Computed values

Ga4SnSb2Se (I-42m) by r2SCAN+rVV10 -> BTE-calculated LTC along the a axis at 300 K using r2SCAN 11.67 W/m·K, lattice contribution to the thermal conductivity along b at 300 K (Boltzmann transport, r2SCAN meta-GGA) 11.67 W/m·K, lattice thermal conductivity κL in the c direction at 300 K from the phonon BTE with the r2SCAN functional 9.67 W/m·K, phonon mean free path at which the normalized cumulative κL reaches 0.5 (BTE with r2SCAN, T = 300 K) 153.6 nm, Tr(κL)/3 of the isotopically pure material at 300 K (BTE, r2SCAN functional) 11.20 W/m·K, fractional four-phonon contribution to the inverse lifetime of heat-carrying phonons at 300 K from Boltzmann transport theory at the r2SCAN level 13.0 %
NiMnP2O7 (C2) by r2SCAN+U -> largest d33 over all crystal orientations 11.0 pC/N, maximum longitudinal piezoelectric constant e33 0.58 C m⁻², largest thin-film transverse piezoelectric coefficient e31,f 1.77 C m⁻², dh 1.2 pC/N, minimum principal piezoelectric strain coefficient for a field along the polar axis -0.16 pC/N, maximum shear piezoelectric coefficient 29.4 pC/N